Q: What does HSE06 hybrid DFT give for an interstitial H atom next to the O vacancy in ZrSiO4 (space group I41/amd, no. 141) (q = -2, S = 1/2, approximately C1 symmetry)?
A: The net spin on all the H atoms is 0.11 electrons, the net spin on all the O atoms is 0.20 electrons, the net spin on all the Si atoms is 0.07 electrons and the net spin on all the Zr atoms is 0.62 electrons.

Task: estimate the r2SCAN meta-GGA result for a Si dangling bond (backed by two Si and one Ge, a model of the Pb1 centre) with added H near the interface of SiO2 on Si0.75Ge0.25(001) coherently strained to Si (in the Si0.75Ge0.25, 1.0 Å away from interface 1) (remark: one site in one model; a lower structure may be missing; the same calculation in HSE06 missed its lab check).
Answer: passivation reaction energy (negative if exothermic) exchanging atoms with H2 molecules (Fermi level at mid-gap of Si0.75Ge0.25) -1.00 eV

Q: What does PBE0-D3(BJ)/SMD//B3LYP-D4 give for the aqueous cleavage of the Sn-O bond of Sn(OH)-OSnOH (a cluster model of SnO) by acid hydrolysis with H3O⁺ (3 further explicit waters, etchant at 1 mol/L, hydrolysis) (remark: this method missed its lab check; no saddle was found, so a constrained structure stands in for it; includes the metal's uptake of water; the metal may hold too few waters; forms with a further bridge, which can be much lower, were left out)?
A: The Gibbs energy of the transition state relative to the separated reactants (Sn-O forms and Sn-O breaks, 25 °C) is -68.6 kJ/mol.

Task: estimate the r2SCAN meta-GGA result for interstitial He diffusion in Pd2Si (space group P-62m, no. 189) (remark: not checked against measurements).
Answer: migration barrier for diffusion within the (001) plane (without zero-point energy) 1.74 eV and migration barrier for diffusion within the (001) plane (with zero-point energy) 1.75 eV

Task: estimate the LAK on r2SCAN geometries result for an H that isn't a hydroxyl's at an O vacancy holding one H (charge 0; with one electron trapped on metals) in amorphous In-Ga-Zn oxide (In:Ga:Zn = 1:1:4) (remark: not checked against measurements; a learned potential made the glass; such forms are almost never the stable ones; most sites may ionize in a larger cell; some sites have a separate and much higher structure than the next lower charge's).
Answer: isotropic ¹H hyperfine coupling (mean over 11 sites) 73 MHz, isotropic ¹H hyperfine coupling (lowest of 11 sites) 5.0 MHz, isotropic ¹H hyperfine coupling (highest of 11 sites) 141 MHz, scatter (1σ) of the isotropic ¹H hyperfine coupling (over 11 sites) 50 MHz, isotropic ¹H hyperfine coupling (mean over the 3 sites where it's bonded to 1 In and 1 Zn) 84 MHz and isotropic ¹H hyperfine coupling (mean over the 3 sites where it's bonded to 2 Zn) 81 MHz

Q: What does r2SCAN meta-GGA give for an O atom (bonded to 1 In and 4 Zn; 1.98 Å from the defect) at interstitial H (charge +1; as a hydroxyl; nearest metals Zn at 2.4 Å, Zn at 2.5 Å, Zn at 2.5 Å, In at 2.6 Å and Zn at 2.6 Å) in a-InZnO (In:Zn = 1:2) (remark: not checked against measurements; a learned potential made the glass; without the cell's charged background, about 0.2 eV higher per unit of positive charge; with the core hole its sign may differ)?
A: The initial-state O 1s binding-energy shift (relative to its element's mean in the defect-free film) is 0.19 eV and the initial-state O 1s binding-energy shift (relative to the same atom without the defect) is 0.30 eV.

Task: estimate the r2SCAN meta-GGA result for (001) cleavage through a layer of substitutional F on Si sites in MoSi2 (space group I4/mmm, no. 139) (C11b structure, 2.44 F per nm² or 1 per 4 primitive cells of the plane, charge-neutral cell, cleaved between atomic planes 1.33 Å apart, Si-terminated on both sides).
Answer: traction (at a rigid opening of 0.25 Å) 24.7 GPa, traction (at a rigid opening of 0.45 Å) 30.1 GPa, traction (at a rigid opening of 0.52 Å) 30.4 GPa, traction (at a rigid opening of 0.65 Å) 29.6 GPa, traction (at a rigid opening of 0.9 Å) 25.4 GPa and traction (at a rigid opening of 1.4 Å) 14.1 GPa

Q: What does HISS give for a non-defective O atom near the interface of amorphous Al2O3 on SnO(001) (6.0 Å into the amorphous Al2O3 from interface 1, total charge +1, reaction: O-H → H on another O, sought towards the channel's middle) (remark: one path at one site in one model; not checked against measurements)?
A: The forward barrier is 0.74 eV.

Task: estimate the DFT (PBEsol) result for the perovskite modification of PbTiO3 ((111) film coherently strained by 0% in plane, Cm space group) (remark: not checked against measurements).
Answer: lowest zone-center optical phonon (20-atom cell, no LO-TO splitting) 43 cm-1 and highest zone-center optical phonon (20-atom cell, no LO-TO splitting) 812 cm-1

Q: What does G0W0@ωB97X-D3(BJ)//ωB97X-D3(BJ) give for gaseous SeH(NiPr2) (name: (diisopropylamido)hydridoselenium)?
A: The binding energy of occupied level 7 (counted from the highest, with levels of like energy grouped) is 12.7 eV, the binding energy of occupied level 8 (counted from the highest, with levels of like energy grouped) is 12.8 eV, the binding energy of occupied level 9 (counted from the highest, with levels of like energy grouped) is 13.7 eV, the binding energy of occupied level 10 (counted from the highest, with levels of like energy grouped) is 14.1 eV, the binding energy of occupied level 11 (counted from the highest, with levels of like energy grouped) is 14.5 eV and the binding energy of occupied level 12 (counted from the highest, with levels of like energy grouped) is 15.1 eV.

Task: estimate the r2SCAN+rVV10 result for Ga-doped antipolar orthorhombic Pbca ZrO2 with 6.25% Ga on the cation sites and 1.56% charge-compensating O vacancies on the O sites (film constrained in plane to the (001) net of the polar phase, biaxially strained by -2%, own lowest-energy orientation, alloy modeled by one Zr30Ga2O63 SQS).
Answer: effective coordination number of Ga 5.0, mean bond length of Ga 1.987 Å, effective coordination number of Zr 6.7, mean bond length of Zr 2.145 Å, effective coordination number of O 3.4 and mean bond length of O 2.133 Å

Task: estimate the DD-PBE0 on HSE06 geometries result for an interstitial Rh atom in 4H-SiC (4H polytype, charge +1, spin 1, about C3v symmetry, nucleus: Si with 4 C at 1.79 to 2.04 Å and 1 Rh at 2.17 Å, 2.17 Å from the atom with the most spin, mean of 3 alike) (remark: the ground state is unsure; the isotropic part lacks core polarization).
Answer: isotropic ²⁹Si hyperfine coupling a 1.76 MHz and axial ²⁹Si hyperfine coupling b (A∥ = a + 2b) 2.30 MHz

Task: estimate the HISS result for hydrogen-occupied oxygen vacancy (one H) in a-In-Sn-Zn-O, metal atomic ratio In:Sn:Zn = 4:1:1 (averaged over sites, EF = CBM, ½O2 and ½H2 references) (remark: a learned potential made the glass; not checked against measurements).
Answer: formation energy (charge +1) 3.08 eV

Task: estimate the rev-vdW-DF2 result for the band of the Sn-O stretch of OH bonded to Sn (one mode per cell) at the reacting site after the step O-SnMe3* + H2O → O-SnMe2(OH)* + CH4 (earlier: SnMe4 binds at O-H and loses Me as CH4) on amorphous InGaZnO4 with 6.9 OH/nm² (simulation cell of 1.2 nm²) (remark: one small patch, and a learned potential made the glass; the product may have lower forms).
Answer: mean length of the stretching bonds 2.000 Å

Q: What does LC-ωPBE-D3(BJ)/SMD//B3LYP-D4 give for oxidative attack of aqueous ClO⁻ on the Si–H bond of Si(OH)3-H (stepwise oxidation mechanism, 3 additional explicit waters, etchant concentration 1 mol/L) (remark: this method missed its lab check; the change with temperature is unreliable; only the oxidant's O transfer was searched, and its Cl transfer may be much faster)?
A: The log10 of the Eyring rate per bond in s⁻¹ (80 °C, 1 mol/L of etchant) is -3.0.

Task: estimate the LAK on r2SCAN geometries result for an O atom (bonded to 2 Ga and 1 Zn; 3.33 Å from the defect) at an O vacancy (charge 0; the missing O was bonded to 2 Ga and 1 Zn; nearest metals Ga at 1.6 Å, Zn at 1.8 Å, Ga at 2.3 Å, Ga at 2.5 Å and Zn at 3.4 Å) in a-GaZnO (Ga:Zn = 2:1) (remark: such values missed their lab check; a learned potential made the glass).
Answer: quadrupole coupling C_Q of ¹⁷O 5.02 MHz